Calculated properties

r2SCAN+rVV10 gives MoCl5 adsorbed on a full inhibitor layer of acetic acid (bound by AcOH → C2H3O2* + ½ H2; 7.2 per nm²) on bare Pt(111) (1.67 nm² cell) (remark: not checked against measurements; the adsorbed precursor is ionized, so this holds only at about one per cell) an adsorption energy of the intact molecule, negative when bound of -1.54 eV.

optB88-vdW//rev-vdW-DF2 gives the surface step Si2H6* + Br* ⟶ SiH3SiH2* + HBr* on NbSi2(10-12) terminated by Si (remark: not checked against measurements) a reaction energy at infinite separation of the adsorbed species of 0.95 eV.

r2SCAN with HSE06 band edges predicts that a Sn dopant on a Zr site (SnZr) in zircon-type ZrSiO4 has a zero-phonon transition energy for hole capture by the q = -2 defect of 4.99 eV, a relaxation energy E_rel (hole capture, initial charge -2) of 1.07 eV, an average vibrational quantum for hole capture by a center of charge -2 of 74 meV, a Huang–Rhys factor (lower bound) for hole capture in the -2 charge state of 14.3, a classical hole capture barrier from the configuration coordinate diagram (initial charge -2) of 3.61 eV and a free-to-bound emission linewidth at 300 K (hole capture in charge state -2) of 0.70 eV.

r2SCAN+rVV10//rev-vdW-DF2 predicts that the reaction Ir(MeCp)(cod)(g) + 9/2 CH3CH(CH3)OH(g) → Ir(s) + 9/2 CH3C(CH3)O(g) + 7 C2H4(g) (cod: 1,5-cyclooctadiene) (remark: this method missed its lab check, putting depositions too far uphill) has a ΔE_elec of reaction of 5.58 eV, a Δ_rG at 200 °C, p_i = 1 bar for every gas of -0.55 eV, a Δ_rG at 300 °C, p_i = 1 bar for every gas of -1.67 eV and a Δ_rG at 400 °C, p_i = 1 bar for every gas of -2.79 eV.

r2SCAN gives a Ga atom (bonded to 4 O; 3.90 Å from the defect) at an O vacancy holding one H (charge -1; as H on metal; the missing O was bonded to 1 In and 2 Ga; nearest metals Ga at 1.6 Å, Ga at 1.8 Å, In at 2.3 Å, Zn at 3.2 Å and Zn at 3.2 Å) in a-InGaZnO4 at a low density of 4.75 g/cm³ (remark: such values missed their lab check; a learned potential made the glass; metals trap two of the electrons, and in HSE06 such forms are almost never as stable as charge +1; the sign means little, as η is near 1) a ⁷¹Ga quadrupole coupling C_Q (eQV_zz/h) of 12.7 MHz and an EFG asymmetry parameter η of 0.95.

ωB97M-V with measured sublimation enthalpies and rev-vdW-DF2's formation energy of the solid gives the formation of Ni2Si(s) + 2 SiHCl3(g) + 8 CO(g) + 2 H2(g) from 2 Ni(CO)4(g) + 3 SiH2Cl2(g) (remark: this method missed its lab check) a reaction enthalpy at 298 K of -0.38 eV.

r2SCAN on r2SCAN+rVV10 geometries gives the adsorbed product of the step Mo(CO)6 → Mo(CO)5* + CO on β-Si3N4 (0001) with surface densities of 6.0 nm⁻² for NH2 and 6.0 nm⁻² for NH (surface coverage 0.67 nm⁻²) (remark: the product may have lower forms) an E_vac(with adsorbate) − E_vac(without adsorbate) of 1.34 eV.

LAK + Landauer transport predicts that the (22-41)[1-100] symmetric tilt GB in hcp Zr (remark: the same calculation in r2SCAN missed its lab check; may depend on the cell's size) has an ASR (area-specific resistance) of 2.48 fΩ m², a mean electron reflection probability of 54.3 % and a specific Landauer conductance (per unit area) of 0.2188 ×10¹⁵ S/m².

rev-vdW-DF2 gives V_S–F_S vacancy–substitution complex, coplanar, in isolated monolayer 2H-MoS2 (remark: such values missed their lab check) a (+/0) charge transition level above the VBM of 0.64 eV, a (+/0) charge transition level below the CBM of 1.08 eV, a (+1/0) charge transition level relative to the vacuum level of -5.52 eV, a (0/-) charge transition level above the VBM of 1.69 eV, a (0/-) charge transition level below the CBM of 0.04 eV and a (0/-1) charge transition level relative to the vacuum level of -4.47 eV.

transition-state theory on r2SCAN-D4//PBE0-D3(BJ) gives the gas-phase reaction SbH2(SMe) → SbH + MeSH (remark: not checked against measurements; the products need a change of spin) a common logarithm of the unimolecular rate coefficient in the high-pressure limit (s⁻¹), 200 °C of -2.6, a common logarithm of the unimolecular rate coefficient in the high-pressure limit (s⁻¹), 300 °C of 0.2 and a common logarithm of the unimolecular rate coefficient in the high-pressure limit (s⁻¹), 400 °C of 2.2.

RPBE//r2SCAN+rVV10 predicts that the reaction AlH* + 2 F* → Al vacancy + AlHF2(g) at a top Al atom (originally bonded to 3 F and 3 O) on fluorinated α-Al2O3 (0001) surface with an F coverage of 10.2 nm⁻² (after surface restructuring, in a cell of 1.37 nm²) (remark: not checked against measurements; a state may be metastable; the starting site has a lower form; the surface has many rebuilt forms, and lower ones may exist) has a ΔE_des of the etch product of 2.74 eV.

r2SCAN gives F interstitial in amorphous In-Ga-O (In:Ga = 1:5) (defect charge -1, fluoride anion with Ga–F bonds of 1.86 Å and 2.16 Å) (remark: a learned potential made the glass) a highest harmonic LVM wavenumber of the defect in a rigid host of 485 1/cm and a q_Bader of that F of -0.80 e.

r2SCAN+rVV10//rev-vdW-DF2 predicts that AlH(CH3)2Cl* + Rh(CO)2* -> Rh(CH3)(CO)2* + AlH(CH3)Cl* on Al/Rh-terminated RhAl (110) (remark: the same calculation in rev-vdW-DF2 missed its lab check; a bond is so stretched that an adsorbate may be little more than its pieces; the barrier may be far too high, as the path may not begin at the reactant's lowest pose) has an energy barrier measured from the isolated adsorbed reactants of 1.30 eV.

HSE06 predicts that O-site N in amorphous In-Ga mixed oxide ([In]:[Ga] = 1:2) (where the host O had bonds of 1.83 Å to Ga and 2.06 and 2.15 Å to In, Fermi level at the bottom of the conduction band, with respect to 1/2 N2 and 1/2 O2) (remark: a learned potential made the glass; not checked against measurements, and a related check on crystals missed; a single hole may be bound too weakly; one site in one model) has a formation energy in charge state 0 of 4.49 eV.

RPBE ΔSCF on r2SCAN+rVV10 geometries gives an O atom (in NO; bonded to N) of reacted FNO (split into F (on Cu) and NO (on Cu)) on adsorbate-free Cu (111) facet (surface coverage 1.14 nm⁻²) (remark: not checked against measurements; other products may be lower) an O 1s CLS vs. N-bonded O in gas-phase FNO (WF of the adsorbate-free surface added) of -8.27 eV.

rev-vdW-DF2//PBE0-D3(BJ) gives the gas-phase reaction CoI2 → Co + I2 (remark: not checked against measurements; spin-orbit coupling is treated only roughly) a Δ_rH(298 K) of 390.1 kJ/mol.